DFT results

* amorphous Zr0.7Zn0.3O1.24N0.31/4H-SiC: dielectric-dependent PBE0 (remark: a learned potential made the glass) calculated band gap of the dielectric 4.150 eV
* amorphous Be0.5Hf0.5O0.91N0.39/GaN: dielectric-dependent PBE0 (remark: a learned potential made the glass) calculated band gap of the dielectric 4.786 eV
* amorphous Ti0.4Si0.6O2/Si: dielectric-dependent PBE0 (remark: a learned potential made the glass; this method failed its lab check) calculated band gap of the dielectric 7.066 eV
* amorphous Al0.5Hf0.5O1.5N0.17/GaP: dielectric-dependent PBE0 (remark: a learned potential made the glass; this method failed its lab check) calculated band gap of the dielectric 5.747 eV
* amorphous Hf0.8P0.2O1.8N0.2 on monolayer MoS2: dielectric-dependent PBE0 (remark: a learned potential made the glass; this method failed its lab check) calculated band gap of the dielectric 5.952 eV
* amorphous Sc0.8Tm0.2O1.09N0.27/GaN: dielectric-dependent PBE0 (remark: a learned potential made the glass; 4f levels left out) calculated band gap of the dielectric 4.238 eV
* amorphous Nb0.6Hf0.4O2.3 on GaN: dielectric-dependent PBE0 (remark: a learned potential made the glass) calculated band gap of the dielectric 5.210 eV
* amorphous P0.5Sc0.5O1.71N0.19/4H-SiC: dielectric-dependent PBE0 (remark: a learned potential made the glass) calculated band gap of the dielectric 7.208 eV
* amorphous Al0.5Ga0.5O1.09N0.27/Ge: dielectric-dependent PBE0 (remark: a learned potential made the glass; this method failed its lab check) calculated band gap of the dielectric 4.861 eV
* amorphous AlN0.14O1.29/GaAs: dielectric-dependent PBE0 (remark: a learned potential made the glass; this method failed its lab check) calculated band gap of the dielectric 6.479 eV
* amorphous Sr0.9Al0.1O1.05/InP: dielectric-dependent PBE0 (remark: a learned potential made the glass; this method failed its lab check) calculated band gap of the dielectric 4.510 eV
* amorphous Si0.7Nd0.3O1.85 on 4H-SiC: dielectric-dependent PBE0 (remark: a learned potential made the glass; 4f levels left out) calculated band gap of the dielectric 7.793 eV
* amorphous Mg0.5Si0.5O1.29N0.14/1L WS2: dielectric-dependent PBE0 (remark: a learned potential made the glass; this method failed its lab check) calculated band gap of the dielectric 6.699 eV
* amorphous Ti0.9Nb0.1O2.05 on GaN: dielectric-dependent PBE0 (remark: a learned potential made the glass) calculated band gap of the dielectric 4.654 eV
* amorphous Y2O3/AlGaAs2: dielectric-dependent PBE0 (remark: a learned potential made the glass; this method failed its lab check) calculated band gap of the dielectric 5.464 eV
* amorphous Si3N4 on Ge: dielectric-dependent PBE0 (remark: a learned potential made the glass; this method failed its lab check) calculated band gap of the dielectric 4.655 eV
* amorphous La0.7Ti0.3ON0.43/GaN: dielectric-dependent PBE0 (remark: a learned potential made the glass) calculated band gap of the dielectric 3.603 eV
* amorphous Nb0.7Hf0.3O2.35/GaN: dielectric-dependent PBE0 (remark: a learned potential made the glass) calculated band gap of the dielectric 5.540 eV
* amorphous B2Si2O7/1L MoTe2: dielectric-dependent PBE0 (remark: a learned potential made the glass; this method failed its lab check) calculated band gap of the dielectric 10.426 eV
* amorphous Ta0.6Al0.4O2.1/InGaAs2: dielectric-dependent PBE0 (remark: a learned potential made the glass; this method failed its lab check) calculated band gap of the dielectric 6.367 eV
* amorphous Mg0.6Hf0.4O1.4/SiGe: dielectric-dependent PBE0 (remark: a learned potential made the glass; this method failed its lab check) calculated band gap of the dielectric 6.216 eV
* amorphous Al0.8Pr0.2O1.5/Si: dielectric-dependent PBE0 (remark: a learned potential made the glass; this method failed its lab check; 4f levels left out) calculated band gap of the dielectric 6.724 eV
* amorphous Al2O3/1L WSe2: dielectric-dependent PBE0 (remark: a learned potential made the glass; this method failed its lab check) calculated band gap of the dielectric 7.250 eV
* amorphous Mg2Ta2O7/SiGe: dielectric-dependent PBE0 (remark: a learned potential made the glass; this method failed its lab check) calculated band gap of the dielectric 6.293 eV
* amorphous HfSiO4/Si: dielectric-dependent PBE0 (remark: a learned potential made the glass; this method failed its lab check) calculated band gap of the dielectric 7.560 eV
* amorphous Ca2Y2O5/GaN: dielectric-dependent PBE0 (remark: a learned potential made the glass) calculated band gap of the dielectric 5.328 eV
* amorphous P0.9Er0.1O2.4/Si: dielectric-dependent PBE0 (remark: a learned potential made the glass; this method failed its lab check; 4f levels left out) calculated band gap of the dielectric 9.125 eV
* amorphous In2O3/4H-SiC: dielectric-dependent PBE0 (remark: a learned potential made the glass) calculated band gap of the dielectric 2.353 eV
* amorphous B0.6Al0.4O1.5/SiGe: dielectric-dependent PBE0 (remark: a learned potential made the glass; this method failed its lab check) calculated band gap of the dielectric 8.820 eV
* amorphous Y0.8Ti0.2O1.6/InAlAs2: dielectric-dependent PBE0 (remark: a learned potential made the glass; this method failed its lab check) calculated band gap of the dielectric 5.508 eV
* amorphous Si0.7Er0.3O1.85/4H-SiC: dielectric-dependent PBE0 (remark: a learned potential made the glass; 4f levels left out) calculated band gap of the dielectric 7.895 eV
* amorphous Mg0.6Ti0.4O1.4/4H-SiC: dielectric-dependent PBE0 (remark: a learned potential made the glass) calculated band gap of the dielectric 5.851 eV